Calculated properties

the gas-phase reaction MoBr4 + NH3 → MoBr3(NH2) + HBr was studied in transition-state theory on r2SCAN-D4//PBE0-D3(BJ) (remark: not checked against measurements; the barrier from the reactants' complex may be much higher), where its log10 of the rate per molecule in s⁻¹ under 100 Pa of the co-reactant (200 °C) equals -3.9, its log10 of the rate per molecule in s⁻¹ under 100 Pa of the co-reactant (300 °C) equals -2.5 and its log10 of the rate per molecule in s⁻¹ under 100 Pa of the co-reactant (400 °C) equals -1.6.

Within r2SCAN+rVV10, polar orthorhombic (Pca21) ZrO2 with Ge on 6.25% of the cation sites ((001) film at -3% biaxial strain, one quasi-random Zr30Ge2O64 cell, uniform polarization reversal through the tetragonal structure) (remark: not checked against measurements) is found to have a switching barrier of 45.1 meV per formula unit, an energy of the reversed state relative to the start, with the dopants left in place of 8.9 meV per formula unit and a spontaneous polarization (half the charge switched along c) of 56.4 μC/cm².

Within ωB97X-D3(BJ), gaseous GeMe3(NCO) (name: (isocyanato)trimethylgermane) is found to have a Ge-C distance (center to ligand) of 1.941 Å, a Ge-N distance of 1.856 Å, a C-Ge-C angle of 113 degrees, a smallest C-Ge-N angle of 105 degrees and a largest C-Ge-N angle of 107 degrees.

Within LAK on r2SCAN geometries, a Ga atom (bonded to 5 O; 3.49 Å from the defect) at an O vacancy (charge 0; the missing O was bonded to 3 Ga; nearest metals Ga at 1.5 Å, Ga at 1.7 Å, Ga at 2.2 Å, Ga at 3.3 Å and Ga at 3.5 Å) in amorphous Ga2O3 (remark: such values missed their lab check; a learned potential made the glass) is found to have a quadrupole coupling C_Q of ⁷¹Ga of -13.6 MHz.

the gas-phase dissociative electron attachment e⁻ + MoO2Cl2(OMe2) → MoO2Cl(OMe2)⁻ (as loosely held pieces) + Cl was studied in r2SCAN-D4//ωB97X-D3(BJ) (remark: not checked against measurements; a ground state's spin is unsure), where its thermochemical threshold energy at 0 K equals 2.25 eV.

Si on Ti's site in C54 TiSi2 (Fddd) was studied in r²SCAN (remark: not checked against measurements), where its lowest principal value of the elastic dipole (positive if it expands the crystal) equals -4.6 eV, its middle principal value of the elastic dipole (positive if it expands the crystal) equals 0.6 eV and its highest principal value of the elastic dipole (positive if it expands the crystal) equals 5.6 eV.

an isolated neutral C–Y atom pair (state: lowest found, energy reference: free atoms) was studied in scalar-relativistic CCSD(T) (remark: not checked against measurements), where its interaction energy (0.125 Å apart) equals 10893.1 eV, its interaction energy (0.15 Å apart) equals 7856.8 eV, its interaction energy (0.2 Å apart) equals 4571.1 eV, its interaction energy (0.25 Å apart) equals 2967.3 eV, its interaction energy (0.3 Å apart) equals 2001.6 eV and its interaction energy (0.35 Å apart) equals 1374.8 eV.

Mn on Si's site in 4H-SiC (P63mc) (on the hexagonal site of Si, net spin 2 μB at charge +1 and 3 μB at charge 0) was studied in HSE, where its mass-weighted displacement ΔQ between the charge states (+1/0) equals 0.80 amu^½ Å and its largest displacement of an atom between the charge states (+1/0) equals 0.11 Å.

Within B2GP-PLYP-D3(BJ)//ωB97X-D3(BJ), the gas-phase dissociative electron attachment e⁻ + CFBr2I → CFBr2⁻ + I (remark: not checked against measurements) is found to have a thermochemical threshold energy at 0 K of -0.41 eV.

Within ωB97M-V//r2SCAN+rVV10 with a CCSD(T) cluster correction, the reaction EtOH → OEt* + H* (by O-H scission, opening one of the surface's Si-O bonds; EtOH = ethanol) on methyl-functionalized amorphous SiO2 (model of SiOCH) with 2.8 Si-CH3/nm² and 1.4 OH/nm² (1.45 nm² of surface per supercell) (remark: r2SCAN+rVV10 missed its lab check on barriers; one patch of a glass that a learned potential made; the slab may have a lower form) is found to have a transition-state energy (relative to the separated reactants) of 0.25 eV.

Within HSE, Pd_Ga in zincblende GaAs is found to have a distance from the Pd atom to its nearest neighbour, As (charge -2) of 2.40 Å and a displacement of the Pd atom from the lattice site (charge -2) of 0.03 Å.

Cu_i diffusion in TaSi2 (P6222, #180) was studied in r²SCAN (remark: not checked against measurements), where its migration barrier (along [100]) equals 1.64 eV, its migration barrier (in all three dimensions) equals 1.90 eV and its solution energy at the highest saddle (against bulk Cu) equals 4.18 eV.